At the rev-vdW-DF2 level, the N2H4/Mo(110) adsorption system shows a zero-point energy change on adsorption of 0.07 eV, a net Bader charge on the adsorbate of 0.03 e, a work function change on adsorption (one adsorbate per 1.12 nm²) of -1.08 eV and a highest harmonic wavenumber of the adsorbate of 3338 cm-1.